Simulation summary

According to r²SCAN, P substituting for Si neighboring an interstitial N atom in 4H-silicon carbide (P63mc) (4H polytype, charge 0, on the Si site with 4 C at 1.89 to 1.90 Å, atom: P with 1 N at 1.57 Å and 3 C at 1.79 to 1.81 Å, part of the defect) has a net Bader charge on P in the ground state of 2.66 e. At the r²SCAN level, a P-on-In antisite in zincblende indium phosphide (F-43m) (charge 0, atom: P with 3 P at 2.24 Å, part of the defect) shows a net Bader charge on P in the ground state of 0.00 e and a shift in the QTAIM atomic charge of P from its value in the defect-free crystal of 0.82 e.